Q: What does GGA-PBEsol give for NaP3 (space group R-3m)?
A: The modulus of rigidity (Hill average) is 1.69 GPa, the VRH Young's modulus is 4.87 GPa, the elastic tensor component C11 is 16.30 GPa, the elastic tensor component C12 is 13.27 GPa and the elastic tensor component C13 is 10.38 GPa.

Task: estimate the GGA-PBEsol result for zinc-blende CdS (space group F-43m, #216) ((111)-plane biaxial strain: -2.25%).
Answer: electron band mass 0.11 m_0
When unstrained CdS (P63mc) is measured, the electron mass is 0.2 m_e (0 K).

Q: What does GGA-PBEsol give for Sc2SeN (space group P4/mmm, #123) (remark: doubtful: the cell and its end members may not have kept one structure)?
A: The energy relative to the composition-weighted average of ScSe and ScN in their Fm-3m forms is 511.1 meV atom⁻¹.

Task: estimate the r²SCAN result for intermetallic Pd3Cu3Sn2 (space group P-6m2, #187).
Answer: volume per atom 15.2 Å^3/atom